[r²SCAN] amorphous In-Ga-Zn oxide (In:Ga:Zn = 1:1:4), Zn atom (bonded to 4 O; 3.90 Å from the defect) at an O vacancy (charge 0; the missing O was bonded to 2 In and 2 Zn; nearest metals In at 1.8 Å, In at 2.2 Å, Zn at 2.4 Å, Zn at 3.0 Å and Zn at 3.4 Å) (remark: such values missed their lab check; a learned potential made the glass; it may ionize in a larger cell): zinc-67 quadrupolar coupling C_Q = 19.1 MHz, EFG asymmetry parameter η = 0.76
[HSE06 on r²SCAN geometries] interstitial Ca atom in organosilicate glass (SiCOH) with 25% CH₂ bridges, total charge +1, E_F halfway between the band edges, sample mean over cells with the metal at each cell's lowest-energy site (remark: not checked against measurements; the glass is a bond-switching model): solution energy relative to a free calcium atom = -1.69 eV
[transition-state theory on RPBE//r²SCAN+rVV10] bare Mo(110), reaction SiH2Cl* → SiH2* + Cl* (further dissociation; following SiH2Cl2 → SiH2Cl* + Cl*; the grafted Si is bonded to three Mo of the surface), 1.12 nm² cell (remark: not checked against measurements): decadic logarithm of the kinetic constant for passing over the barrier, k in s⁻¹, at 100 °C = 7.9, decadic logarithm of the kinetic constant for passing over the barrier, k in s⁻¹, at 200 °C = 8.9, decadic logarithm of the kinetic constant for passing over the barrier, k in s⁻¹, at 300 °C = 9.5, decadic logarithm of the kinetic constant for passing over the barrier, k in s⁻¹, at 400 °C = 10.0
[harmonic transition-state theory on r²SCAN+rVV10//rev-vdW-DF2] surface reaction TiHBr₃(ads) + H(ads) → TiBr₃(ads) + H₂(ads) on γ-TiAl(110), Al-terminated (remark: the same calculation in rev-vdW-DF2 missed its lab check on barriers; the saddle is only one stage's, and another may be higher; a lower path, on which other bonds change too, may exist; DFT didn't follow the whole path; the slab's lower magnetic state isn't used): log10 of the forward reaction rate per site in s⁻¹ at unit coverages and 200 °C = -2.6, log10 of the forward reaction rate per site in s⁻¹ at unit coverages and 300 °C = 0.2, log10 of the forward reaction rate per site in s⁻¹ at unit coverages and 400 °C = 2.2
[LDA] polar orthorhombic (Pca21) HfO2 with Gd on 6.25% of the cation sites, Sc on 6.25% of the cation sites and compensating vacancies on 3.12% of the O sites, stress-free, one quasi-random Hf28Gd2Sc2O62 cell, uniform polarization reversal with oxygen crossing the cation planes, through Pbcm (remark: not checked against measurements): polarization reversal barrier = 158.5 meV per formula unit, E_reversed − E_initial (dopants fixed in place) = -2.6 meV per formula unit, ½ΔP on switching, c-axis component = 69.5 μC cm⁻²
[HSE06 on r²SCAN geometries] amorphous In-Ga-Zn-O (In:Ga:Zn = 3:2:1), Ga atom (bonded to 4 O; 3.35 Å from the defect) at an O vacancy (charge +2; the missing O was bonded to 2 In and 1 Ga; nearest metals In at 2.0 Å, In at 2.4 Å, Ga at 2.6 Å, Ga at 3.0 Å and Ga at 3.4 Å) (remark: such values missed their lab check; a learned potential made the glass): ⁷¹Ga quadrupole coupling constant (C_Q) = -11.7 MHz
[LAK on r²SCAN geometries] InGaZnO₄ (amorphous), Ga atom (neighbours O at 1.81, 1.84 and 1.87 Å; nearest metal Ga at 2.87 Å; 1.84 Å from the defect) with the most spin in its sphere at an O vacancy (charge +1; the missing O was bonded to 1 In, 2 Ga and 1 Zn; nearest metals Ga at 1.8 Å, Zn at 2.1 Å, In at 2.3 Å, Ga at 2.3 Å and Ga at 3.4 Å) (remark: a learned potential made the glass; it may ionize in a larger cell; this form is never the stable one in HSE06): s-projected atomic spin population (PAW sphere) = 0.086 electrons, p spin population ρ_p inside the atom's PAW sphere = 0.082 electrons, l = 2 spin population in the atom's PAW augmentation sphere = 0.007 electrons
[binary-encounter-Bethe (BEB) theory on Hartree-Fock orbitals with an ωB97M-V threshold] gaseous Me2C=CH2, name: isobutene: peak value of the total electron ionisation cross-section Q_ion = 10.2 Å²
[rev-vdW-DF2 on r²SCAN+rVV10 geometries] methyl-terminated OSG (SiCOH) with Me/Si ≈ 0.33 (Si₃₀C₁₀O₅₅H₃₀ cell), reaction Si-CH3 + HCl → Si-Cl + CH4 of one molecule with one Si-CH3 bond, at the bond giving the lowest saddle point located (remark: barely checked against measurements; the glass is a bond-switching model; probably about 0.2 eV too low, to judge by coupled cluster on molecules): E_TS − E(lowest state of the molecule beside the bond) = 1.89 eV
[HSE06-D3(BJ)//r²SCAN+rVV10] Si(111), with one F on each top Si atom, etch step (*Si)3SiF + NH3(g) → (*Si)3Si(NH2) + HF(g) (NH3 replacing F), 1.15 nm² cell (remark: its k-points omit Γ, so the gap may be too wide): theoretical E_gap (thin slab, incl. surface states, before reaction) = 1.74 eV, E_HOMO − E_vac of the slab before reaction = -7.18 eV, E_LUMO (slab, before reaction, vs. vacuum) = -5.44 eV, theoretical HOMO–LUMO gap of the thin slab after the step (including surface states, any gaseous product removed) = 1.75 eV, position of the slab's highest occupied electronic level after the step and loss of any gaseous product (vacuum level set to zero) = -6.63 eV, E_LUMO − E_vac of the slab (after the step, any gaseous product desorbed) = -4.89 eV
[r²SCAN+rVV10] substrate-free HfO₂ film with a thickness of 8 cation layers, cut parallel to the (101) plane of the polar Pca21 crystal, polar axis c, with 1 × (O²⁻ added on the positive face and O²⁻ taken off on the negative face) per 36 Å² cell (remark: not checked against measurements): separation of cation layers 7 and 8 (layer 1 at the face with positive polarization charge) = 1.698 Å
[scalar-relativistic r²SCAN] an isolated pair of neutral Ag and Ta atoms, lowest electronic state found, positive if the Ta end is positive: dipole moment at a separation of 1.5 Å = 2.43 D, dipole moment at a separation of 1.6 Å = 2.21 D, dipole moment at a separation of 1.8 Å = 1.62 D, dipole moment at a separation of 2 Å = 1.43 D, dipole moment at a separation of 2.2 Å = 1.16 D, dipole moment at a separation of 2.4 Å = 1.03 D
[LAK on r²SCAN geometries] amorphous In-Ga-Zn-O (In:Ga:Zn = 1:3:6), Zn atom (bonded to 5 O; 3.81 Å from the defect) at an O vacancy holding one H (charge -1; as H on metal; the missing O was bonded to 2 Ga and 1 Zn; nearest metals Ga at 1.8 Å, Zn at 2.0 Å, Ga at 2.4 Å, Zn at 2.5 Å and Zn at 3.1 Å) (remark: such values missed their lab check; a learned potential made the glass; it may ionize in a larger cell; metals trap two of the electrons, and in HSE06 such forms are almost never as stable as charge +1): zinc-67 quadrupolar coupling C_Q = 20.6 MHz
[rev-vdW-DF2] subsurface interstitial H under the stepped Ru(10-15) surface, 1.0 H atoms/nm², most stable site up to 2.15 Å deep (remark: this method missed its lab check on pure metals): H solution energy relative to half a gas-phase H₂ molecule (negative if exothermic) = 0.36 eV, ΔE vs. H(ads) = 1.02 eV
[LAK on r²SCAN geometries] amorphous In-Ga-Zn-O (In:Ga:Zn = 1:4:1), O atom (bonded to 2 In, 1 Ga and 1 Zn at 2.03 to 2.21 Å), pristine, quenched model 2 (remark: such values missed their lab check; a learned potential made the glass): ¹⁷O quadrupolar coupling constant C_Q = -3.38 MHz
[ωB97M-V//ωB97X-D3(BJ)] gas-phase dissociation SiH2(NHtBu)⁻ → SiH2 + NHtBu⁻ (remark: not checked against measurements): 0 K dissociation energy = 3.55 eV
[r²SCAN] h-boron nitride, aluminum at the boron position, at the measured lattice, charge 0, atom: N with 3 B at 1.50 Å and 1 Al at 2.09 Å, 2.1 Å from the defect: N Bader charge q (ground state) = -2.30 e, N Bader charge variation ΔQ with respect to the perfect lattice = -0.08 e
[HSE06-D3(BJ)//r²SCAN+rVV10] amorphous Al2O3 with 7.2 F per nm², reaction Al(C2H5)2* + F* → Al vacancy + AlF(C2H5)2(g) at a top Al atom (originally bonded to 2 O and 2 F), 1.11 nm² cell (remark: not checked against measurements; a state may be metastable; one patch of a glass that a learned potential made; the surface is metastable, as it has a lower form): desorption energy of the volatile etch product = 2.89 eV
[DD-RSH-CAM] monoclinic zirconia [P2₁/c], zinc in an interstitial position: d_NN(Zn–O) at q = +2 = 1.90 Å, d_NN(Zn–O) at q = 0 = 1.90 Å
[PBE0-D3(BJ)] the gas-phase reaction SiH2F2 → SiF2 + H2: absolute value of the TS imaginary frequency = 1530 cm-1, shortest Si-H distance in the transition state (breaking bond) = 1.483 Å, longest Si-H distance in the transition state (breaking bond) = 1.759 Å, H–H distance at the transition state (forming bond) = 1.24 Å
[scalar-relativistic LDA] an isolated pair of neutral Cs and Ir atoms, lowest electronic state found, relative to the separate atoms (remark: not checked against measurements; lacks spin-orbit coupling, which matters here): V(r = 1.2 Å) = 129.3 eV, V(r = 1.3 Å) = 80.72 eV, V(r = 1.4 Å) = 49.84 eV, V(r = 1.5 Å) = 30.01 eV, V(r = 1.6 Å) = 17.23 eV, V(r = 1.8 Å) = 3.838 eV
[HSE06 ΔSCF on r²SCAN+rVV10 geometries] α-cristobalite SiO₂(101) with 4.9 Q³ silanols/nm², N atom (in C3H10NOSi; bonded to 2 C and Si; accepting an H bond from O) of the adsorbed product of the step O-SiMe2(NMe2)* + H2O → O-SiMe(NMe2)(OH)* + CH4 (earlier: SiMe2(NMe2)2 binds at O-H and loses NMe2 as HNMe2), surface coverage 0.61 nm⁻² (remark: its lab check passed, but had no case like this; the product may have lower forms): N 1s BE (vs. E_vac of the adsorbate-free surface, one-point calibration to experiment) = 404.30 eV
[scalar-relativistic ωB97M-V] isolated neutral Ni–Cs diatomic system, b = 0 trajectory on the lowest electronic state found, as a function of relative translational energy (remark: not checked against measurements): distance of closest approach r_0 at E = 1000 eV = 0.635 Å, distance of closest approach r_0 at E = 3000 eV = 0.4552 Å
[LC-ωPBE-D3(BJ)/SMD//B3LYP-D4] aqueous cleavage of the Si-O bond of Si(OH)2-O in the ring Si(OH)2O(SiH2O)3 (a cluster model of SiO2) by H3PO4, plus 3 explicit H2O, etchant conc. 1 M, proceeding associatively (remark: this method missed its lab check): overall free-energy barrier ΔG‡ (25 °C, largest climb from the reactants or any earlier minimum) = 68.2 kJ/mol, log10 of the Eyring rate constant per bond (s⁻¹) at 25 °C and 1 M etchant = 0.9